crystal	system	functional	remark	result
reaction CNH* → NH* + C* on Si-terminated TiSi(210) (axes b < c < a)	-	harmonic transition-state theory on rev-vdW-DF2	this method missed its lab check on barriers; the surface itself rearranges	log10 of the backward rate constant in s⁻¹ (300 °C, per site at unit coverages) -2.3
the reaction SiH3Cl* → SiH2Cl* + H* on Si-terminated tetragonal MoSi2(112) precovered with 14.5 F per nm²	1.24 nm² cell	harmonic transition-state theory on r2SCAN+rVV10//rev-vdW-DF2	the same calculation in rev-vdW-DF2 missed its lab check on clean surfaces' barriers; the surface itself rearranges; the layer rearranges into a higher form than its reference, and a lower one may exist; the layer has a lower arrangement that the search missed; may include a further rebuilding of the surface	log10 of the backward rate constant in s⁻¹ (300 °C, per site at unit coverages) -0.2
dissociation of adsorbed MoO2I2 into adsorbed MoO2I and I on Mo(110)	-	harmonic transition-state theory on optB88-vdW//rev-vdW-DF2	the same calculation in rev-vdW-DF2 missed its lab check on barriers; a bond is so stretched that an adsorbate may be little more than its pieces; it probably has a faster way to split	log10 of the backward rate constant in s⁻¹ (300 °C, per site at unit coverages) 6.7
surface reaction Co(TMEDA)Cl2(ads) + AlCl2(ads) → Co(TMEDA)Cl(ads) + AlCl3(ads) on CoAl(110) with Al/Co termination	tmeda: tetramethylethylenediamine	harmonic transition-state theory on RPBE//rev-vdW-DF2	a lower minimum than the products' lies just after the saddle; only an estimate, as no saddle converged	log10 of the backward rate constant in s⁻¹ (300 °C, per site at unit coverages) 8.0
the reaction Ru(acac)2(CO)2* → Ru(CH3C(O)CHC(CH2)O)(acac)(CO)2* + H* on Ru(10-15)	acac: acetylacetonate	harmonic transition-state theory on RPBE//rev-vdW-DF2	-	log10 of the backward rate constant in s⁻¹ (300 °C, per site at unit coverages) -5.0; log10 of the reaction probability per collision from the gas (300 °C) -14.3
reaction RhCp(CO)2* + H* → Rh(CO)2* + CpH* on Rh(211)	-	harmonic transition-state theory on rev-vdW-DF2	this method missed its lab check on barriers; the saddle is only one stage's, and another may be higher; DFT didn't follow the whole path	log10 of the backward rate constant in s⁻¹ (300 °C, per site at unit coverages) 7.9
*SiCl4 → *SiCl3 + *Cl on C54-TiSi2(111) (Si-terminated)	-	harmonic transition-state theory on RPBE//rev-vdW-DF2	-	log10 of the backward rate constant in s⁻¹ (300 °C, per site at unit coverages) 2.3; log10 of the reaction probability per collision from the gas (300 °C) -13.5
Mo(NH2)I4* rearrangement to Mo(HI)(NH)I3* over Mo/N-terminated β-Mo2N(001)	-	harmonic transition-state theory on r2SCAN+rVV10//rev-vdW-DF2	the same calculation in rev-vdW-DF2 missed its lab check on barriers; the program warned about an electronic state; only an estimate, as no saddle converged	log10 of the backward rate constant in s⁻¹ (300 °C) 12.8
surface reaction AlH(CH3)2* + TiF4* → AlH(CH3)2F* + TiF3* on the Al-terminated γ-TiAl(110) surface	-	harmonic transition-state theory on RPBE//rev-vdW-DF2	may include the slab's own magnetism	log10 of the backward rate constant in s⁻¹ (300 °C, per site at unit coverages) 8.2
dissociation of adsorbed CH3CH into adsorbed CH3C and H on W(110)	-	harmonic transition-state theory on r2SCAN+rVV10//rev-vdW-DF2	the same calculation in rev-vdW-DF2 missed its lab check on barriers	log10 of the backward rate constant in s⁻¹ (300 °C, per site at unit coverages) 2.1
reaction CHC* → CH* + C* on Co/Si-terminated CoSi(100) precovered with 12.8 Si per nm²	surface cell area 1.17 nm²	harmonic transition-state theory on RPBE//rev-vdW-DF2	the surface itself rearranges; the barrier may be too high, as the path starts above the reactants' lowest state; the products may have a lower form, or attract	log10 of the backward rate constant in s⁻¹ (300 °C, per site at unit coverages) 5.3
H abstraction from adsorbed BH2OC(CF3)(CHC(CF3)(O)), giving BHOC(CF3)(CHC(CF3)(O))* + H*, on Ir(211)	-	harmonic transition-state theory on rev-vdW-DF2	this method missed its lab check on barriers; the barrier may be far too high, as the path may not begin at the reactant's lowest pose	log10 of the backward rate constant in s⁻¹ (300 °C, per site at unit coverages) 3.0; log10 of the reaction probability per collision from the gas (300 °C) 0.0
the reaction NH3* + O* → NH2* + OH* on Al-terminated RuAl(100)	-	harmonic transition-state theory on RPBE//rev-vdW-DF2	-	log10 of the backward rate constant in s⁻¹ (300 °C, per site at unit coverages) 10.2
the reaction Al(CH3)3Cl* + Rh(CO)2* → Al(CH3)2Cl* + Rh(CH3)(CO)2* on Al/Rh-terminated RhAl(110)	-	harmonic transition-state theory on RPBE//rev-vdW-DF2	-	log10 of the backward rate constant in s⁻¹ (300 °C, per site at unit coverages) 6.5
decomposition of surface-bound SiFCH3 to surface-bound CH3 and SiF on silicon-terminated tetragonal WSi2(112)	-	harmonic transition-state theory on RPBE//rev-vdW-DF2	the surface itself rearranges	log10 of the backward rate constant in s⁻¹ (300 °C, per site at unit coverages) 0.1